DFT results

Q: What does GGA-PBEsol give for MgLa2 in I4/mmm (at 1.5 GPa)?
A: The D(E) averaged from about 0.2 eV below to about 0.2 eV above E_F is 1.133 states/eV per atom and the mean Fermi velocity ⟨v_F⟩ is 3.586 10⁵ m/s.